DFT results

* Rh Σ5 (001) twist GB (fcc) with Hf, replacing the least crowded rhodium atom, one solute atom for every 0.72 nm²: r2SCAN (remark: this method missed its lab check) energy change on moving the solute from a substitutional site in bulk Rh to the segregation site -0.43 eV